Relaxed structures from a DFT study of the gas-phase ligand exchange TiBr4 + TiCl4 → TiBr3Cl + TiBrCl3

They can include metastable forms and fragments. Learned potentials proposed many of the starting structures.

An intermediate (4 Br, 4 Cl and 2 Ti atoms, singlet), relaxed in ωB97X-D3(BJ):
10
pbc="F F F"
Ti 1.322 0.734 1.08
Br 1.367 0.775 3.4
Br 0.009 1.44 -0.993
Br 2.701 -0.95 0.388
Br 2.562 2.673 0.722
Ti -1.457 -0.638 -1.041
Cl -0.206 -2.271 -1.636
Cl -3.332 -1.426 -0.276
Cl -2.218 0.163 -2.923
Cl -0.748 -0.501 1.279
